First-principles data

Within LAK on r2SCAN geometries, a Zn atom (bonded to 4 O; 3.60 Å from the defect) at an O vacancy holding one H (charge -1; as H on metal; the missing O was bonded to 2 Ga and 1 Zn; nearest metals Ga at 1.6 Å, Zn at 1.7 Å, Ga at 2.1 Å, Ga at 3.1 Å and Zn at 3.5 Å) in melt-quenched amorphous InGaZnO4 (quench rate 3 K/ps) (remark: such values missed their lab check; a learned potential made the glass; it may ionize in a larger cell; metals trap two of the electrons, and in HSE06 such forms are almost never as stable as charge +1) is found to have a C_Q (e²qQ/h) of ⁶⁷Zn of -18.9 MHz.

Within HSE06 on r2SCAN geometries, a Zn atom (bonded to 4 O and 1 H; to 4 O without the defect; 1.77 Å from the defect) at interstitial H (charge -1; as H on metal; nearest metals Ga at 1.7 Å, Zn at 1.8 Å, Ga at 2.2 Å, Ga at 2.6 Å and In at 3.5 Å) in amorphous In-Ga-Zn oxide (In:Ga:Zn = 1:3:6) (remark: such values missed their lab check; a learned potential made the glass; usually not the lowest form at this charge) is found to have a C_Q (e²qQ/h) of ⁶⁷Zn of 23.5 MHz.

Within HSE06 on r2SCAN geometries, a Zn atom (neighbours O at 1.92, 1.92, 2.02 and 2.09 Å; nearest metal Zn at 2.98 Å; 2.65 Å from the defect) at interstitial H (charge +1; as a hydroxyl; nearest metals In at 2.6 Å, Zn at 2.7 Å, In at 2.7 Å, In at 2.7 Å and In at 2.8 Å) in a-In–Ga–Zn–O with cation ratio In:Ga:Zn = 2:1:2 (remark: such values missed their lab check; a learned potential made the glass) is found to have a C_Q (e²qQ/h) of ⁶⁷Zn of -27.9 MHz and a η_Q of 0.78.

Within r²SCAN, a Zn atom (bonded to 4 O; 3.96 Å from the defect) at interstitial H (charge -1; as a hydroxyl; nearest metals In at 2.4 Å, Zn at 2.5 Å, Zn at 2.6 Å, Zn at 2.8 Å and Zn at 2.9 Å) in amorphous In-Zn-O with In:Zn = 1:3 (remark: such values missed their lab check; a learned potential made the glass; it may ionize in a larger cell; metals trap two of the electrons, and in HSE06 such forms are almost never as stable as charge +1; includes a lasting rearrangement of the glass) is found to have a C_Q (e²qQ/h) of ⁶⁷Zn of -27.7 MHz and a η_Q of 0.74.